First-principles data

* trigonal In2GaAs3 (P3m1), P3m1 order with 33% unlike pairs: SCAN (remark: doubtful: it includes the strain energy of another functional's geometry) formation enthalpy -0.30 eV atom⁻¹
* BaMnPbBi (Imm2): vdW-DF-cx (remark: doubtful: it includes the strain energy of another functional's geometry) formation enthalpy -0.19 eV atom⁻¹